{"compound": "amorphous SiO2 surface with an OH density of 4.1 nm⁻²", "system": "reaction O-H* + MoCl5 → O-MoCl4* + HCl at a full inhibitor layer of bis(dimethylamino)dimethylsilane (bound by SiMe2(NMe2)2 + H* → SiC4H12N* + C2H7N; 2.1 per nm²), less one molecule per cell,, 1.45 nm² surface unit cell, gas-phase pressure of 10 Pa", "method": "transition-state theory on HSE06-D3(BJ)//r2SCAN+rVV10", "remark": "not checked against measurements; one patch of a glass that a learned potential made; the reference layer relaxed to a lower form; the slab has a lower form; with estimated vibrations", "E_a(from adsorbed state, 400 °C) in the Arrhenius rate law [eV]": 0.89, "log10 of the rate constant from the adsorbed state in s⁻¹ at 400 °C": 6.6, "log10 of the rate constant of the reverse reaction in s⁻¹ at 400 °C": 7.2, "E_a,des of the gaseous product at 400 °C (Arrhenius) [eV]": 0.23, "base-10 logarithm of the product desorption rate constant in s⁻¹ at 400 °C": 12.6, "log10 γ (γ = reaction probability per collision) at 400 °C": -5.1}
{"compound": "amorphous InGaZnO4 (cooled at 3 K/ps)", "system": "O atom (bonded to 1 In and 2 Zn; 3.72 Å from the defect) at interstitial H (charge -1; as a hydroxyl; nearest metals Zn at 2.2 Å, In at 2.6 Å, Ga at 2.6 Å, In at 2.7 Å and In at 2.8 Å)", "method": "HSE06 on r2SCAN geometries", "remark": "such values missed their lab check; a learned potential made the glass; metals trap two of the electrons, and in HSE06 such forms are almost never as stable as charge +1; includes a lasting rearrangement of the glass", "¹⁷O quadrupolar coupling constant C_Q [MHz]": -4.83}
{"compound": "amorphous HfO2 surface with an OH density of 6.7 nm⁻²", "system": "reaction Hf(NMe2)4 → HfC8H24N4(H)* (in which the surface's O-H bond parts, with what it took from the surface in brackets; Hf(NMe2)4 = tetrakis(dimethylamido)hafnium) at a full inhibitor layer of 3-hexyne (bound by hexyne + H* → C6H11*; 2.5 per nm²), surface cell area 1.19 nm²", "method": "r2SCAN+rVV10", "remark": "one patch of a glass that a learned potential made", "Bader charge of the reacting O atom at the transition state [e]": -1.32, "Bader charge of the reacting H atom at the transition state [e]": 0.56, "Bader charge of the reacting N atom at the transition state [e]": -1.20}
{"compound": "β-Si3N4", "system": "Al atom occupying a Si lattice site paired with interstitial H (Al_Si–H_i), defect charge of 0", "method": "r²SCAN", "QTAIM charge of a single N atom 2.9 Å away from the defect centre [e]": -2.31, "QTAIM charge of a single N atom 3.3 Å away from the defect centre [e]": -2.31, "mean QTAIM charge q(Si) of 2 atoms 3.3 Å from the centre of the defect [e]": 3.08, "QTAIM charge of a single Si atom 3.6 Å away from the defect centre [e]": 3.09, "QTAIM charge of a single Si atom 3.7 Å away from the defect centre [e]": 3.09, "QTAIM charge of a single Si atom 3.9 Å away from the defect centre [e]": 3.09}
{"compound": "Ru(0001)-(2×2) with 0.25 ML of O in hcp sites", "system": "surface Ru atom (bonded to 12 Ru; 3.2 Å below the surface's top heavy atom; one of 16 alike)", "method": "RPBE ΔSCF on r2SCAN+rVV10 geometries", "Ru 3d5/2 core-level binding energy (CLBE, Fermi-level reference, aligned to one measured peak) [eV]": 280.18, "Ru 3d5/2 chemical shift referenced to the substrate's own Ru 3d5/2 line [eV]": 0.18}
{"compound": "Si(100)-(2×1):F with one F on each dimer atom", "system": "etch step F(g) → F (on the site's own Ge), with the surface's Si-Si and Ge-F parted (the first reaction of F• near the Ge-Si back bond of (*Si)GeF3; once the site has reacted with 2 F2; Ge in place of the reacting Si atom), 1.18 nm² supercell", "method": "r2SCAN+rVV10", "d(Ge–F) of the new bond in the product [Å]": 1.70}
{"compound": "bare (100)-oriented copper surface", "system": "ordered monolayer of the phosphonic acid C2H7O3P (R-PO(OH)2 → RPO3H* + ½ H2, R = ethyl)", "method": "BEEF-vdW on rev-vdW-DF2 geometries", "remark": "this kind of calculation missed its lab check; at one density or more, a proton has passed between the heads, so the equation gives their average form", "molecular areal density of lowest energy per molecule (candidates 3.94, 4.51 and 5.26) [molecules/nm²]": 3.94}
{"compound": "the reaction Zn(C2H5)2F* + MoOF3* → MoO(C2H5)F3* + Zn(C2H5)F* on Mo(110)", "method": "RPBE//rev-vdW-DF2", "remark": "this method puts whole depositions too far uphill; a bond is so stretched that an adsorbate may be little more than its pieces", "surface reaction energy ΔE, each adsorbate in its own cell [eV]": 0.44}